According to r2SCAN ΔSCF, an O atom (neighbours Ga at 1.80 Å (which has 4 O), In at 2.15 Å (6 O), In at 2.22 Å (6 O); 2.6 Å from the defect) at an O vacancy (charge 0; the missing O was bonded to 1 In, 2 Ga and 1 Zn; nearest metals Ga at 1.8 Å, In at 1.8 Å, Zn at 2.5 Å, Ga at 2.5 Å and Ga at 3.5 Å) in amorphous phase of In-Ga-Zn-O with 3:2:1 cation stoichiometry (remark: not checked against measurements; a learned potential made the glass) has an O 1s chemical shift in binding energy, referenced to the average of all O sites in the defect-free film of 0.38 eV.

According to DD-PBE0 on HSE06 geometries, Zr on Hf's site next to interstitial O in HfO2 (space group Pca21) (charge +1, spin 1/2, about C1 symmetry, nucleus: Hf with 7 O at 2.03 to 2.25 Å, 4.56 Å from the atom with the most spin) (remark: this charge is never the stable one; the electron may be partly the host's own; the isotropic part lacks core polarization) has a ¹⁷⁷Hf isotropic hyperfine parameter a_iso of 5.35 MHz and a dipolar ¹⁷⁷Hf hyperfine coupling constant T (A∥ = a_iso + 2T) of 0.91 MHz.

According to r2SCAN+rVV10 with HSE06 band edges, a ruthenium interstitial in galena (PbS) (space group Fm-3m) (remark: a lower state may be missing; a charge may not be stable; a further charge may be stable; this method missed its lab check) has a most positive stable charge of 3 e.

According to LC-ωPBE-D3(BJ)/SMD//B3LYP-D4, the aqueous cleavage of the Si-O bond of Si(CH3)(OH)2-OSiH3 (a cluster model of a low-k organosilicate) by OH⁻ (6 further explicit waters, etchant at 1 mol/L, associative path) (remark: this method missed its lab check) has a maximum Gibbs energy rise from the reactants or any minimum to a later transition state at 25 °C of 65.2 kJ mol⁻¹ and a decadic logarithm of the Eyring–Polanyi rate per bond in s⁻¹ at 25 °C with etchant at 1 mol dm⁻³ of 1.4.